Calculated properties

We ran r2SCAN-L on Cd substituting for Au in AuAg2 [Immm] (1 in 9) (remark: doubtful: it includes the strain energy of another functional's geometry) and found that its substitution energy is 0.0 eV.
When an Ir dopant on a Ru site (site 1 of 2) in barium lanthanum ruthenium oxide (Ba4LaRu3O12) [R-3m] (1 out of 6) is calculated with PBEsol (remark: not the ground state), the substitution energy is 0.7 eV.
When a Lu dopant on a Nb site in indium orthoniobate [P2/c] (1 out of 4) is calculated with AM05 (remark: doubtful: it includes the strain energy of another functional's geometry), the substitution energy is 3.0 eV.
We ran WC on a Mg dopant on a Hg site in intermetallic RhHg2 [P4/mmm] (1 out of 16) (remark: doubtful: it includes the strain energy of another functional's geometry) and found that its substitution energy is -1.0 eV.
We ran HSE06 on a Bi dopant on a Ti site (site 1 of 3) in magnesium titanium nitride (MgTi5N6) [C2/m] (1 out of 15) and found that its substitution energy is 9.5 eV.
When a Fe dopant on a Co site in intermetallic NbIr2Co [P4/mmm] (1 out of 8) is calculated with r2SCAN+rVV10 (remark: doubtful: it includes the strain energy of another functional's geometry), the substitution energy is 0.5 eV.
We ran HSE06 on Te substituting for B in zinc-blende BP [F-43m] (1 in 27) (remark: doubtful: it includes the strain energy of another functional's geometry) and found that its substitution energy is 8.6 eV.
We ran r2SCAN on a Se dopant on a S site (next to 2 Cd and 2 Zn) in cadmium zinc sulfide (CdZnS2) [I-4m2] (1 out of 16) and found that its substitution energy is 0.3 eV.
We ran r2SCAN+SOC on a Pb dopant on a Sn site in intermetallic TiPt6Sn [P4/mmm] (1 out of 4) (remark: doubtful: it includes the strain energy of another functional's geometry) and found that its substitution energy is 1.2 eV.
When a Zr dopant on a Ta site (6-fold site) in tantalum zinc carbide (Ta3ZnC2) [P63/mmc] (1 out of 24) is calculated with PBEsol, the substitution energy is -0.5 eV.
When Ge substituting for P (site 2 of 6) in WMo3P6As2 [Cm] (1 in 18) is calculated with BEEF-vdW (remark: doubtful: it includes the strain energy of another functional's geometry), the substitution energy is 1.0 eV.
We ran HSE06 on O substituting for S in Ni5GeS2 [I4/mmm] (1 in 8) (remark: doubtful: it includes the strain energy of another functional's geometry) and found that its substitution energy is -1.0 eV.
We ran MS-B86bl on a P dopant on a S site (site 3 of 5) in zirconium titanium sulfide (Zr3Ti2S10) [P-1] (1 out of 20) (remark: doubtful: it includes the strain energy of another functional's geometry) and found that its substitution energy is 2.7 eV.
We ran r2SCAN-L on Pt substituting for Au in La2AuGe [P4/mmm] (1 in 8) (remark: doubtful: it includes the strain energy of another functional's geometry) and found that its substitution energy is -0.6 eV.
We ran r2SCAN on a W dopant on a Mo site in A15 trimolybdenum silicide (1 out of 24) and found that its substitution energy is 0.4 eV.
We ran LDA on an In dopant on a Sc site (8-fold site) in scandium silicide (Sc5Si3) [P63/mcm] (1 out of 30) (remark: doubtful: it includes the strain energy of another functional's geometry) and found that its substitution energy is 1.6 eV.
When a P dopant on a C site in yttrium indium carbide (Y6In2C) [Fm-3m] (1 out of 4) is calculated with LDA (remark: doubtful: it includes the strain energy of another functional's geometry), the substitution energy is -0.8 eV.
When a Ta dopant on a Sc site in scandium platinum silicide (ScPt2Si2) [P4/nmm] (1 out of 8) is calculated with r2SCAN-L (remark: doubtful: it includes the strain energy of another functional's geometry), the substitution energy is 2.2 eV.
When a Ge dopant on a B site (site 2 of 2) in strontium tetraborate [Pmn21] (1 out of 16) is calculated with r2SCAN (remark: doubtful: the cell isn't fully relaxed), the substitution energy is 5.9 eV.
When a Zn dopant on an Al site in strontium zirconium aluminum oxide (Sr3ZrAl2O9) [P-3m1] (1 out of 4) is calculated with PBEsol, the substitution energy is 6.5 eV.
We ran PBEsol on a Si dopant on an In site in intermetallic Mg2Ni3In3 [P63/mcm] (1 out of 12) and found that its substitution energy is -0.5 eV.
When a Sc dopant on a Hf site in hafnium cobalt silicide (HfCoSi) [Pnma] (1 out of 8) is calculated with r2SCAN, the substitution energy is 0.1 eV.
We ran PBEsol on W substituting for Zn in stannite Cu2ZnGeS4 [I-42m] (1 in 4) and found that its substitution energy is 2.9 eV.
We ran r2SCAN on a C dopant on a N site in Ti3GeN2 [P63/mmc] (1 out of 16) and found that its substitution energy is 1.5 eV.